Formula; Case; Method; Remark; log₁₀ of the surface reaction probability per collision from the gas phase at 300 °C
the reaction IrCl(CO)3* → Ir(CO)3* + Cl* on Ir(111) precovered with 15.5 Zn per nm²; 1.03 nm² cell; harmonic transition-state theory on RPBE//rev-vdW-DF2; "DFT didn't follow the whole path; may be too fast, as any rise to the separated fragments isn't counted"; -5.9